Calculated properties

PBEsol run on Cu in Fm-3m, solute Al on the (111) surface, unreconstructed, with the B step (close-packed, with a triangular microfacet), on the vicinal (332) surface with terraces 11.7 Å wide, one Al per 7.6 Å of step, with Al as an adatom on the terrace, in an fcc hollow finished: height h above the ideal (unrelaxed) terrace = 1.80 Å, d_min(Al-Cu) = 2.39 Å
PBEsol run on Ru in P6_3/mmc, #194, Cl adatom on the (0001) surface, A-type step (close-packed, square microfacet) on the unreconstructed stepped (01-19) surface, terraces averaging 10.5 Å in width between alternating A- and B-type steps, Cl adsorbed in an hcp hollow at the terrace center, coordinated to 3 terrace Ru, 1 Cl per 8.1 Å of step length finished: height h above the ideal (unrelaxed) terrace = 1.82 Å, d_min(Cl-Ru) = 2.42 Å